compound & space group & case & theory & remark & result \\
\hline
(0 1 0) Mg2ZnSi surface & Amm2 & 11.7 Å film & WC & doubtful: it includes the strain energy of another functional's geometry & E_surf 1.1 J/m2 \\
Ca2LaIn9 & P4/mmm & Zn substituting for In (site 4 of 4), 1 in 18 & vdW-DF-C09 & - & DOS near EF (about ±0.4 eV) 0.499 states/eV per atom \\
ScSbSe & P4/nmm & - & PET-OMat-S (machine-learned potential) & - & bulk modulus B0 53 GPa \\
(0 1 0) CoCrP2 surface & P21/m & 10.7 Å film & r2SCAN meta-GGA & doubtful & work function 4.8 eV \\
Sr2Te3Se & P1 & - & HSEsol & doubtful: it includes the strain energy of another functional's geometry & alloy formation enthalpy from the C2/c parent compounds SrSe2 and SrTe2 32.70 meV/atom \\
Ba2AlTaO6 & R-3m & Ti substituting for Al (site 1 of 2), 1 in 4 & r2SCAN meta-GGA & - & energy of substitution 0.0 eV \\
Ca6SeTeS4 & C2 & - & PET-OMat-S (machine-learned potential) & - & Hill-averaged shear modulus GH 33.80 GPa; aggregate Young's modulus Y (VRH) 82.87 GPa; frequency of the highest optical mode at Γ in the computed cell 260.5 1/cm; alloy formation enthalpy from the C2/m parent compounds Ca6SeTe5 and Ca6SeS5 29.64 meV/atom; Poisson's ratio (Hill) 0.226; aggregate compressional wave velocity VP 5.520 km/s \\
LiRuPb2O6 & P21/c & S_O center (site 3 of 3), 1 in 24 & r2SCAN meta-GGA & - & cell parameter a 5.529 Å; unit-cell parameter b 5.583 Å; length of lattice vector c 9.743 Å; ⟨dNN⟩ at the dopant site 2.320 Å; ΔV/V (per-atom volumes) 3.539 % \\
(1 1 0) LaZnSi surface & I41md & 4.5 Å film & r2SCAN meta-GGA & - & work function 3.1 eV \\
AgCu8Se6 & R-3 & V_Cu (q = 0) center (7-fold site), 30-atom cell & HSE12s & - & DOS near EF (about ±0.4 eV) 0.473 states/eV per atom \\
Sr2Ga2Ge & C2/m & - & optPBE-vdW & - & DOS near EF (about ±0.2 eV) 0.376 states/eV per atom \\
Ta3Mo5 & I4mm & V_Ta (q = 0) center (next to 8 Mo and 6 Ta), 32-atom cell, Mo-rich & MACE-MPA-0 (machine-learned potential) & - & formation energy 3.5 eV \\
YScCSe & R3m & - & HSE06 hybrid DFT & - & calculated width of the largest electronic gap close to EF 0.756 eV; calculated gap between the highest occupied and lowest unoccupied levels 0.756 eV \\
(0 0 1) MnAl2Ge surface & Cmcm & 7.9 Å film & HSE12 & doubtful & work function 4.2 eV \\
Mn2ZnC & R-3m & (11-20) surface, 4.2 Å film & DFT (PBEsol) & - & DOS near EF (about ±0.2 eV) 0.644 states/eV per atom; spin polarization near the Fermi level -19.07 %; maximum local spin moment 2.386 μB \\
Co2Ni3Cu2 & I4mm & - & PET-OMat-S (machine-learned potential) & - & formation energy 0.0 eV/atom \\
Sc4FeAl3 & P4/mmm & - & DFT (PBEsol) & - & formation energy -0.4 eV/atom \\
Sn2SiGeS4Se4 & P-1 & - & rev-vdW-DF2 & - & formation energy -0.3 eV/atom \\
TaMoS2Se2 & P2/m & sheet, 3 layers & rev-vdW-DF2 & doubtful & work function 6.1 eV \\
Ge2SbS3 & P-1 & Se substituting for Sb, 1 in 6 & HSE06 hybrid DFT & - & DOS near EF (about ±0.4 eV) 0.147 states/eV per atom \\
CaMg4Sn3 & P4/mmm & V_Mg (q = 0) center, 32-atom cell, from the pure elements & r2SCAN meta-GGA & - & formation energy 0.7 eV \\
Y6AsN2S2 & C2/m & - & r2SCAN+D3(BJ)-ATM & - & DOS near EF (about ±0.4 eV) 0.365 states/eV per atom \\
RhSn2 & I4/mcm & Ni_Sn center, 1 in 16 & DFT-LDA & - & DOS near EF (about ±0.4 eV) 0.495 states/eV per atom \\
(1 0 0) Y2Au2Bi surface & P4/mbm & 3.9 Å film & SevenNet-l3i5 (machine-learned potential) & - & E_surf 0.7 J/m2 \\